Simulation summary

Formula & Symmetry & Case & Method & Mean bond length between the Ca site and its 6 nearest neighbours [angstrom] \\
\hline
Rb2CaSn2Se4 & C2/m & - & HSE06 & 3.006 \\
Ca2Bi2O7 & C2/m & - & r²SCAN & 2.366 \\
AuCaO2 & Cmmm, orthorhombic & on the lattice of SrAuO2 & r²SCAN & 2.550 \\
HgCa2C3N6 & C2/m, monoclinic & - & r²SCAN & 2.449 \\
V2CaO6 & C2/m, monoclinic & - & PBEsol & 2.324 \\
Ca2SiS4 & P21/m & - & HSE06 & 2.908 \\